When Cu₃Ni₂Y [Imm2, #44] is calculated with DFT (PBEsol), the bulk modulus B_0 is 145 GPa.
When Sc5Se6S2 [R-3m] is calculated with r²SCAN+rVV10, the total magnetic moment per atom is 0.0 μB/atom.
We ran r²SCAN+U on KMn₂P₃O₁₂ [P2₁3, #198] and found that its volume is 12 Å³/atom.
We ran r2SCAN meta-GGA on Nb₄Tl₃O₁₂ [R3̄m, #166] and found that its density is 6.56 g/cm^3, its energy above the lowest-energy combination of other phases is 90 meV atom⁻¹, its cohesive energy E_c is 5.78 eV per atom and its total density of states (TDOS) at E_F is 0.43 per eV per atom.
We ran r2SCAN meta-GGA on Cd₄PdMg₅Si₁₀P₂₀ [I4̄, #82] and found that its E_form is -0.4 eV per atom.
We ran r²SCAN+rVV10 on Ga₄Zn₃HgSb₄Te₄ [Cm, #8] (spin polarisation off) and found that its E_form is -0.3 eV per atom.
When BiGeTaO6 [P312] is calculated with a fit to the RPA's screening (on r²SCAN's bands), the screening wave vector is 1.38 Å⁻¹.
When VMg₂O₃ [Immm, #71] is calculated with r²SCAN+U, the density is 4.27 g/cm^3 and the energy above the lowest-energy combination of other phases is 5 meV atom⁻¹.